Simulation summary

[LDA] SrNiGe2 (strontium nickel germanide) [Cmcm], (001) facet, 4.2 Å film (remark: doubtful: it includes the strain energy of another functional's geometry): surface energy = 1.2 J/m²
[sX-LDA] bismuth selenobromide, neutral V_Br center in a sheet, 36-atom cell (remark: doubtful): ionization potential = 5.6 eV
[r²SCAN] Zr3Ti3Sn2Si (zirconium titanium tin silicide) [P-62m], Hf_Zr center, 1 in 9: lattice constant a = 7.277 Å, lattice constant c = 3.880 Å, mean distance from the doped site to its 11 nearest neighbours = 3.088 Å, change in volume per atom = -0.283 %
[LDA] TaV4Pd intermetallic [Cmmm]: density of states within about 0.4 eV of the Fermi level = 1.019 states/eV per atom
[BEEF-vdW] Ta5Mo3 [C2/m], Nb substituting for Ta (site 3 of 3), 1 in 15: density of states within about 0.4 eV of the Fermi level = 0.817 states/eV per atom
[LDA] VRh3 intermetallic [P63/mmc], (0001) facet, 6.4 Å film: calculated band gap = 0.0 eV
[GFN1-xTB (tight binding)] Mo3S5Se [P3m1] (remark: doubtful: it relaxed to a cell whose proportions differ from the given one's by over 8%): calculated widest gap near the Fermi level = 0.577 eV, calculated gap between filled and empty levels = 0.577 eV
[MS1] Li5CrCl8 (lithium chromium chloride) [Cmmm], neutral V_Li center (site 2 of 2), 28-atom cell, from the pure elements (remark: doubtful: it includes the strain energy of another functional's geometry): formation energy = 4.9 eV